Computed values

With DFT-LDA, we obtain for a sheet of Sb₄S₃Se₃ (in-plane εxx = εyy = +1%) (remark: doubtful) an ionization energy of 5.6 eV.